compound; symmetry; case; theory; remark; result
GaAs; F4̄3m; Cu_Ga substitutional defect in the Ga core of a pure-edge Lomer dislocation, Burgers vector 1/2⟨110⟩, line along ⟨110⟩, glide plane (001), core structure: 5/7 ring, one defect per 16.0 Å of line; HSE06 on r²SCAN geometries; "not checked against measurements; the crystal between the cell's cores is strongly sheared"; "bulk defect level (0/-1) above Ev 0.12 eV; bulk defect level (-1/-2) above Ev 0.49 eV"
SiC; F4̄3m; Nb_Si substitutional defect at a 30° Shockley partial with Si core, Burgers vector 1/6⟨112⟩, line along ⟨110⟩, glide plane (111), core structure: glide set, with its core atoms paired along the line, one defect per 12.3 Å of line; r²SCAN; not checked against measurements; core-site defect level (+1/0) above bulk Ev 1.47 eV